Calculated properties

Calculations on YBi₂Cu₃O₆ (C2/m, #12) with PBEsol (remark: doubtful) yield a directionally averaged hole effective mass (harmonic mean) of 1.740 mₑ.
With PBEsol, we obtain for SrCaNH (Imma, #74) (remark: doubtful) a directionally averaged hole effective mass (harmonic mean) of 3.013 mₑ.
With r2SCAN, we obtain for Sr2Pb4Te3Se3 (C2/m) a directionally averaged hole effective mass (harmonic mean) of 0.246 mₑ and an E_mix (ref. SrPb₂Te₃ and SrPb₂Se₃, both P3̄m1) of 22.66 meV atom⁻¹.
With PBEsol, we obtain for PtBrCl₂ (C2/c, #15) (remark: doubtful) a directionally averaged hole effective mass (harmonic mean) of 0.922 mₑ.